Calculated properties

spinel N4Sn3 by GGA-PBEsol => heat of formation 0.08 eV atom⁻¹
Ba2HgSb2 in Cmc2_1, orthorhombic, (100) surface, 4.9 Å film by r²SCAN => E_vac − E_VBM 2.78 eV
Ag4Al3Co in Pmm2, orthorhombic, iron-for-cobalt substitution, 1 in 4 by BEEF-vdW (remark: doubtful: it includes the strain energy of another functional's geometry) => substitution energy 0.27 eV
BaFeO4Sr in Cmcm, orthorhombic, neutral strontium vacancy defect, 28-atom cell, from the pure elements by r²SCAN => formation energy 7.19 eV
B6Hf2Nb in P6/mmm, hexagonal by BLYP => density of states N(E) averaged over approximately E_F ± 0.4 eV 0.246 states/eV per atom
CN4VW4 in P3m1, trigonal, neutral nitrogen-on-carbon antisite, 40-atom cell by r²SCAN (remark: doubtful: the cells may differ in a second way, such as a distortion that only some of them made, so their differences needn't come from the stated change) => largest displacement magnitude among host-lattice atoms 0.102 angstrom
Ag2BiNa4Sb in Amm2, orthorhombic, neutral bismuth-on-sodium antisite (site 2 of 2), 32-atom cell, from the pure elements by PET-OMat-S (machine-learned potential) => formation energy 1.30 eV
Mn2NiO8 in P-3, trigonal, free-standing 2D crystal, 1 layer by r²SCAN => E_vac − E_CBM 7.03 eV